Simulation summary

Crystal; Symmetry; System; Theory; Remark; Result
Nb3O15TeTl11; R3; -; r2SCAN with independent particles and HSE06's gap, where absorption reaches 1 per μm; by direct transitions alone, 0.20 eV above the indirect gap; absorption onset (α = 1 μm⁻¹) 3.48 eV
CrFeO3; R3c; -; r2SCAN+U with independent particles and r2SCAN+U's gap, where absorption reaches 1 per μm; -; absorption onset (α = 1 μm⁻¹) 2.26 eV
Au3Pt9Sb16Y3Zr9; P1; -; r2SCAN with independent particles and HSE06's gap, where absorption reaches 1 per μm; by direct transitions alone, 0.33 eV above the indirect gap; absorption onset (α = 1 μm⁻¹) 1.23 eV
O9Ta2V4; P-1; -; r2SCAN+U with independent particles and r2SCAN+U's gap, where absorption reaches 1 per μm; -; absorption onset (α = 1 μm⁻¹) 1.18 eV
CuDyO3; Pnma; -; r2SCAN+U with independent particles and r2SCAN+U's gap, where absorption reaches 1 per μm; by direct transitions alone, 0.14 eV above the indirect gap; absorption onset (α = 1 μm⁻¹) 1.21 eV
BeMg2P2; P3m1; -; r2SCAN with independent particles and G0W0's gap, where absorption reaches 1 per μm; by direct transitions alone, 1.35 eV above the indirect gap; absorption onset (α = 1 μm⁻¹) 3.14 eV
AgCu2O6Sr3; Cmcm; gap: own, wavelength: 589, thickness: 50; r2SCAN+U with independent particles and r2SCAN+U's gap, where absorption reaches 1 per μm; by direct transitions alone, 0.06 eV above the indirect gap; absorption onset (α = 1 μm⁻¹) 1.04 eV
ordered Rb0.75K0.25Te; Pbam; -; r2SCAN+rVV10 with independent particles and HSE06's gap, where absorption reaches 1 per μm; by direct transitions alone, 0.42 eV above the indirect gap; absorption onset (α = 1 μm⁻¹) 1.32 eV
InS; R-3m; -; r2SCAN+rVV10 with independent particles and HSE06's gap, where absorption reaches 1 per μm; -; absorption onset (α = 1 μm⁻¹) 1.68 eV
Ga2As2H2ICl; Pm; -; r2SCAN with independent particles and HSE06's gap, where absorption reaches 1 per μm; -; absorption onset (α = 1 μm⁻¹) 1.88 eV
WSe2 (tungsten diselenide); P63/mmc; -; r2SCAN with independent particles and HSE06's gap, where absorption reaches 1 per μm; by direct transitions alone, 0.92 eV above the indirect gap; absorption onset (α = 1 μm⁻¹) 2.13 eV
ordered Sn0.125Ge0.875B3; Cm; gap: HSE06, wavelength: 589, thickness: 500; r2SCAN with independent particles and HSE06's gap, where absorption reaches 1 per μm; by direct transitions alone, 0.78 eV above the indirect gap; absorption onset (α = 1 μm⁻¹) 2.55 eV
LaMg2N4Nb; I-42m; -; r2SCAN with independent particles and HSE06's gap, where absorption reaches 1 per μm; by direct transitions alone, 0.22 eV above the indirect gap; absorption onset (α = 1 μm⁻¹) 3.89 eV
Ni5O12Ti3; R3; gap: HSE06, wavelength: 589, thickness: 200; r2SCAN+U with independent particles and HSE06's gap, where absorption reaches 1 per μm; by direct transitions alone, 0.03 eV above the indirect gap; absorption onset (α = 1 μm⁻¹) 2.01 eV
Ba6PdTi2O11; Immm; -; r2SCAN+rVV10 with independent particles and HSE06's gap, where absorption reaches 1 per μm; by direct transitions alone, 0.54 eV above the indirect gap; absorption onset (α = 1 μm⁻¹) 4.07 eV
GaInTe5; I-4; -; an independent-particle absorption spectrum (r2SCAN+rVV10, shifted to HSE06's gap); -; "absorption onset (α = 1 μm⁻¹) 1.59 eV; zero-frequency birefringence at the independent-particle level 0.721; spread in the absorption edge across light polarizations 0.37 eV; index of refraction n(λ → ∞) at the independent-particle level 3.59; high-frequency dielectric constant ε∞ in the independent-particle approximation 12.92; photovoltaic efficiency limit for an absorber thickness of 50 nm 17.7 %"
Ba3Lu4O9; R32; -; r2SCAN with independent particles and HSE06's gap, where absorption reaches 1 per μm; -; absorption onset (α = 1 μm⁻¹) 4.79 eV
Mg3N2 (magnesium nitride); Ia-3; -; r2SCAN with independent particles and G0W0's gap, where absorption reaches 1 per μm; -; absorption onset (α = 1 μm⁻¹) 3.32 eV
Ba11Zr5Sb6O33; R3m; -; r2SCAN with independent particles and HSE06's gap, where absorption reaches 1 per μm; -; absorption onset (α = 1 μm⁻¹) 3.17 eV
Lu2S4Zn; P-3m1; gap: HSE06, wavelength: 589, thickness: 500; r2SCAN+rVV10 with independent particles and HSE06's gap, where absorption reaches 1 per μm; 1.35 eV above the gap; absorption onset (α = 1 μm⁻¹) 3.23 eV
AgCa2O3; C2/c; -; r2SCAN with independent particles and HSE06's gap, where absorption reaches 1 per μm; -; absorption onset (α = 1 μm⁻¹) 1.43 eV
ordered Zr0.5Ti0.5VO3; R3; -; r2SCAN+U with independent particles and r2SCAN+U's gap, where absorption reaches 1 per μm; by direct transitions alone, 0.11 eV above the indirect gap; absorption onset (α = 1 μm⁻¹) 1.41 eV
V2WO6; P42/mnm; -; r2SCAN+U with independent particles and r2SCAN+U's gap, where absorption reaches 1 per μm; -; absorption onset (α = 1 μm⁻¹) 1.10 eV
S4Y2Zn thiospinel; -; -; r2SCAN+rVV10 with independent particles and HSE06's gap, where absorption reaches 1 per μm; 1.39 eV above the gap; absorption onset (α = 1 μm⁻¹) 3.01 eV